Simulation summary

vdW-DF-C09 predicts that Cd substituting for Ga (site 1 of 3) in InGa3Se3S (space group P3m1) (8.33% Cd) (remark: doubtful: a missing or small moment may come from starting with too little spin, or none) has a total spin moment per cell of 0.000 μ_B and a largest local spin magnetic moment μ_spin of 0.000 μ_B.
MACE-MPA-0 (machine-learned potential) predicts that ordered Mg₀.₂₅Cd₀.₅Zn₀.₂₅Te₀.₇₅Se₀.₂₅ (space group #1) has an atomic volume of 32.5 Å3/atom.
GGA-PBE gives YScAl₄N₆ (space group #8) a formation energy of -1.22 eV atom⁻¹.
GGA-PBEsol predicts that γ-titanium aluminide has a density of states within about 0.2 eV of the Fermi energy of 0.898 states/eV per atom and a mean Fermi velocity ⟨v_F⟩ of 3.691 10⁵ m/s.
rigid-ion Morse (force field) gives the (11-20) surface of wurtzite MgO (space group P63mc) (9.9 Å film) a surface energy σ of 1.28 J m-2. When MgO (Fm-3m) is measured, the mean surface energy is 1 J/m² (298 K).
GGA-PBEsol gives a (112̄0)-oriented surface of HfMoFe₂Sb₂ (space group #160) (6.3 Å film) (remark: doubtful) a mean nearest-neighbor separation of 2.456 Å, a slab thickness between the outermost nuclei of 4.524 Å and a minimum atomic pair distance r_min of 2.324 Å.
PBEsol+D3(BJ) predicts that a neutral O vacancy (site 2 of 8) in Si3GeO8 (space group P1) (24-atom cell, from the pure elements) (remark: doubtful: it includes the strain energy of another functional's geometry) has a formation enthalpy of 4.28 eV.
r²SCAN predicts that AlN (space group Fm-3m) has a highest zone-center phonon frequency of the computed cell of 747.0 cm⁻¹.
MACE-MPA-0 (machine-learned potential) gives ordered Ta₀.₅Nb₀.₅Co₂ (space group #164) a formation energy of -0.19 eV atom⁻¹.
GGA-PBEsol gives ordered Na₂Se₀.₅S₀.₅ (space group #123) a calculated density of 2.317 g cm⁻³, a mean nearest-neighbor separation of 2.851 Å, a S–neighbour distance averaged over the 8 closest atoms of 2.842 Å and a Se–neighbour distance averaged over the 8 closest atoms of 2.897 Å.
GGA-PBEsol gives a (010)-oriented surface of TiNbAl₄ (space group #38) (5.9 Å film) an electron work function of 4.29 eV.
GGA-PBE predicts that ScInO₃ (space group #164) has a calculated density of 5.683 g cm⁻³, a mean nearest-neighbor separation of 2.142 Å, a unit-cell parameter a of 3.397 Å, a lattice parameter c of 24.30 Å and an In–neighbour distance averaged over the 7 closest atoms of 2.338 Å.
r2SCAN+D3(BJ) predicts that a sheet of MoSSe (space group #164) (3 layers) has a mean nearest-neighbor separation of 2.446 Å, a distance between the outermost atomic planes of 15.84 Å and an avg. interlayer spacing of 6.285 Å.
GGA-PBE gives a (001)-oriented surface of indium bismuthide (space group #129) (14.6 Å film) an electron work function of 4.12 eV.
PET-OMat-S (machine-learned potential) predicts that erlichmanite (osmium disulfide) has a formation energy of -0.37 eV atom⁻¹. As measured, OsS2 (Pa-3) has a formation enthalpy of -35 kcal/mol (298 K).
LDA gives a (10-10) film of AuCuSb2 (about 11 Å thick, with In for the outermost Sb) a calculated E_g of 0.00 eV.